| Compound | Symmetry | System | Functional | Remark | ¹⁷O quadrupole coupling constant [MHz] | Spin density integrated over the atom's Voronoi cell [electrons] |
|---|---|---|---|---|---|---|
| monoclinic HfO2 | P21/c | interstitial C, charge -1, spin 1/2, about C1 symmetry, nucleus: O with 4 Hf at 2.15 to 2.27 Å, 2.68 Å from the atom with the most spin | r2SCAN on HSE06 geometries | this charge is never the stable one | 0.84 | 0.050 |